First-principles data

Crystal; Symmetry; Case; Method; Calculated electronic band gap [eV]; experimental value
NbWMo4; P3m1, trigonal; -; HISS; 0.00; -
Mg2ZnN2; C2/m, monoclinic; -; TASK; 1.75; -
Sr3ZnO; Pm-3m, cubic; -; HSE; 0.00; -
SrMg2Ti2O7; Imm2, orthorhombic; -3% uniaxial strain parallel to [100]; HSE; 3.91; -
Ti4Cr4C3N; I4mm, tetragonal; -; HSE; 0.00; -
CuWSe4; P2/c; -; HISS; 0.00; -
RhAlBr6; C2, monoclinic; -; DD-RSH-CAM; 4.19; -
akimotoite (magnesium metasilicate); -; -; r²SCAN; 7.10; MgSiO3 (enstatite, Pbca): band gap 8.8 eV (300 K, normal-incidence specular reflectance)
Cs2Ag2SiC3; Pmm2, orthorhombic; -; HSE; 2.18; -
CsFeF6; R-3m; -; evGW0@r²SCAN; 6.98; -
Ag2HgGeS4; I-42m, tetragonal; -3% equibiaxial strain in (001), other strain components zero; DSH; 1.76; -
ScAl2N3; Imm2; -; DSH; 4.48; -
Cd4SSe3; Pmn21, orthorhombic; pressure: 6 GPa; HSE; 1.92; -
barium aluminum tantalate; Fm-3m, cubic; -; HSEsol+SOC; 5.07; -
TiReS3Se; P3m1, trigonal; -; HSE06+D3(BJ); 0.00; -
α-lithium iodate; -; pressure: 10 GPa; HSE; 4.52; LiIO3 (P63) at ambient pressure: band gap 4.37 eV (298 K)
MgCd3Hg2Te6; P3m1, trigonal; +2.4% uniaxial strain parallel to [1-100]; HSE; 0.79; -
Hf4N3O; Cmmm; -; GGA-PBEsol; 0.00; -
Ti4ZrCu; P4/mmm, tetragonal; -; r²SCAN+SOC; 0.00; -
KNaMg2As2; P4mm, tetragonal; -; r²SCAN; 1.56; -
W2NiPt; Pmmm, orthorhombic; in the W2RuPt lattice; r²SCAN; 0.00; -
Hf4RhIn; P4/mmm; -; LDA; 0.00; -
TiNb2Sn; Ama2, orthorhombic; -; HSE03; 0.00; -
AcSBr; P4/nmm, tetragonal; +1.2% uniaxial strain parallel to [001]; r²SCAN+SOC; 3.59; -